Computed values

formula	space group	system	theory	remark	result
one adsorbed palladium atom at a step with a triangular microfacet (B type) on the (111) surface of iridium	-	-	transition-state theory on PBEsol with r2SCAN+rVV10's prefactor	the same calculation in r2SCAN+rVV10 missed its lab check on barriers	adatom jump rate per path on the terrace at 25 °C 4.9e+08 s⁻¹; adatom jump rate per path on the terrace at 100 °C 2.6e+09 s⁻¹; adatom jump rate per path on the terrace at 250 °C 1.7e+10 s⁻¹; adatom jump rate per path on the terrace at 400 °C 4.9e+10 s⁻¹
cadmium telluride	No. 216	Ag_i at the 30° Cd-core Shockley partial, Burgers vector 1/6⟨112⟩, line along ⟨110⟩, glide plane (111), core structure: glide set, unreconstructed, one defect per 18.5 Å of line	r2SCAN	not checked against measurements; includes the potential of a charged line, which depends on the cell	+1/-1 charge-state transition energy at the dislocation core, referenced to the bulk valence band edge 0.72 eV
rutile SnO2(110) bearing terminal and bridging OH at 4.7 and 4.7 nm⁻² respectively	-	C atom (in C2F3O2; bonded to 2 O and C) of the adsorbed product of the step OH* + CF3COOH → O2CCF3* + H2O, coverage 0.78 per nm²	r2SCAN+rVV10	the product may have lower forms	minimum C–O bond length 1.22 angstrom; maximum C–O bond length 1.28 angstrom; C–C bond length 1.55 angstrom; Δz above the uppermost heavy atom of the adsorbate-free surface 1.0 angstrom
amorphous In-Ga oxide (In:Ga = 1:5)	-	O atom (neighbours Ga at 1.84 Å (which has 4 O), Ga at 1.90 Å (5 O), In at 2.13 Å (5 O)), defect-free, quenched sample 5	LAK ΔSCF on r2SCAN geometries	not checked against measurements; a learned potential made the glass	E_B(O 1s) − ⟨E_B(O 1s, defect-free film)⟩ 0.15 eV
(101) face of alpha-cristobalite SiO2 carrying 4.9 hydroxyls per square nanometre as single silanols	-	N atom (in C8H17FeN2; bonded to 2 C and Fe; accepting an H bond from O; one of 2 alike) of the adsorbed product of the step O-H* + Fe(iPr-amd)2 → O-Fe(iPr-amd)* + HiPr-amd (iPr-amd = N,N'-diisopropylacetamidinato), coverage 0.61 per nm²	r2SCAN ΔSCF on r2SCAN+rVV10 geometries	its lab check passed, but had no case like this; the product may have lower forms; less sure, as electrons probably drifted into a level that the hole pulls down	N 1s BE (vs. E_vac of the adsorbate-free surface, one-point calibration to experiment) 403.14 eV
cubic gallium arsenide	-	carbon–selenium complex (C_{As}–Se_{As}), charge 0, atom: Se with 4 Ga at 2.54 to 2.69 Å, part of the defect	r2SCAN	-	ground-state Bader charge of Se -0.75 e
Rh(cod)(Cp)* + O* → Rh(cyclo-CCH2CH2CHCHCH2CH2CH)(Cp)* + OH* step on Rh(100)	-	cod: 1,5-cyclooctadiene	rev-vdW-DF2	this method missed its lab check	activation barrier from reactants adsorbed at infinite separation 1.50 eV
HfZrO4	Pc	La on Hf's site next to interstitial H, polar orthorhombic phase, Hf and Zr in alternate (001) planes, charge -2	r2SCAN	-	average partial charge from Bader analysis of 2 oxygen atoms 3.1 Å away from the defect center -1.35 e; average partial charge from Bader analysis of 3 oxygen atoms 3.3 Å away from the defect center -1.33 e; Q_O (Bader, single atom at r = 3.4 Å from the defect centre) -1.35 e; Q_O (Bader, single atom at r = 3.5 Å from the defect centre) -1.35 e; Q_O (Bader, single atom at r = 4.3 Å from the defect centre) -1.30 e
wurtzite aluminum nitride	No. 186	rhenium replacing aluminum (Re_{Al}), net spin 1 μB at charge +3 and 2 μB at charge +2	HSE06	such values missed their lab check	lattice relaxation energy in charge state +3, starting from the relaxed structure of charge state +2 0.74 eV; S_HR in charge state +3, from the geometry of charge state +2 12; effective phonon energy ħΩ in charge state +3, along the +3/+2 configuration coordinate 55 meV; lattice relaxation energy in charge state +2, starting from the relaxed structure of charge state +3 0.77 eV; S_HR in charge state +2, from the geometry of charge state +3 12; effective phonon energy ħΩ in charge state +2, along the +3/+2 configuration coordinate 54 meV
hexagonal La2O3	P-3m1	F on O's site next to Si on La's site, charge +1, spin 1/2, on the O site with 6 La at a mean 2.73 Å, about C1 symmetry, nucleus: La with 7 O at 2.34 to 2.79 Å, 3.85 Å from the atom with the most spin	PBEsol on HSE06 geometries	hardly checked against measurements for such a metal; this charge is never the stable one; the cell is far too small for this state; the orbital term is left out, and may be large; the isotropic part lacks core polarization	isotropic hyperfine constant a_iso of ¹³⁹La 25.4 MHz; b(¹³⁹La) (A∥ = a_iso + 2b) -0.34 MHz
near-interface Zn_Hf in an a-HfO2/a-InGa3Zn2O8 stack	-	0.1 Å into the amorphous InGa3Zn2O8 from interface 1, at a site bonded to 6 O	HSE06	one site in one model; a metastable level; includes a wider rearrangement of the stack; not converged with the cell's size; its depth differs with its charge; this method missed its lab check	(-1/-2) charge transition level above the a-InGa3Zn2O8 VBM 1.57 eV; E_c − E(-1/-2), amorphous InGa3Zn2O8 1.29 eV; (-1/-2) charge transition level above the a-HfO2 VBM 1.01 eV; E_c − E(-1/-2), amorphous HfO2 4.54 eV
the gas-phase ligand exchange Hf(N(CH3)2)3Cp + AlH3 → HfH(N(CH3)2)3 + AlH2Cp	-	-	r2SCAN-D4//ωB97X-D3(BJ)	not checked against measurements	Δ_rH(298 K) 77.7 kJ mol⁻¹
non-crystalline In–Ga–Zn oxide with [In]:[Ga]:[Zn] = 3:2:1	-	O atom (neighbours Ga at 1.87 Å (which has 5 O), In at 2.11 Å (6 O), In at 2.12 Å (6 O)), defect-free, quenched sample 7, 1 eV broadening, energy scale calibrated to ZnO's measured peak	r2SCAN with half a core hole	not checked against measurements; a learned potential made the glass	oxygen K-edge photoabsorption cross section at peak 1 of 2 1.20 Mb; absolute height of the 2nd of 2 peaks in the oxygen K-edge absorption spectrum 1.28 Mb
amorphous In-Ga-O with In:Ga = 2:1	-	O atom (bonded to 3 In and 1 Ga; 2.55 Å from the defect) at an O vacancy (charge 0; the missing O was bonded to 3 In and 1 Ga; nearest metals In at 2.0 Å, In at 2.1 Å, In at 2.1 Å, Ga at 2.3 Å and Ga at 4.0 Å)	r2SCAN	not checked against measurements; a learned potential made the glass; it may ionize in a larger cell; with the core hole its sign may differ	initial-state O 1s binding energy relative to the average for oxygen in the defect-free film 0.58 eV; defect-induced initial-state shift in the O 1s binding energy of the same atom 0.27 eV
TiO2(001) (anatase, hydroxylated, terminal OH at 4.7 nm⁻²)	-	O atom (bonded to C and Si, and to Ti of the surface; one of 2 alike) of intact adsorbed Si(nPr)(OMe)3, coverage 0.78 per nm²	r2SCAN on r2SCAN+rVV10 geometries	the real surface's full reconstruction is left out	Bader charge on O in the ground state -1.32 e; QTAIM charge of O in the presence of the core hole, including the hole's charge -0.79 e; increase in the adsorbate's Bader electron population with the core hole (an overestimate of the charge transfer) 0.22
diamond-cubic germanium	-	substitutional sodium (Na_{Ge}), charge -3, Na relaxed off the site, like an interstitial beside a vacancy, no free-carrier scattering, 1e20 defects/cm³	r2SCAN + T-matrix and Boltzmann transport	this method missed its lab check on dopants that give free carriers; rough, as an atom is too loosely held to be harmonic	lattice thermal conductivity reduction at 300 K 60 %; increase in inverse thermal conductivity at 300 K 25 m K/kW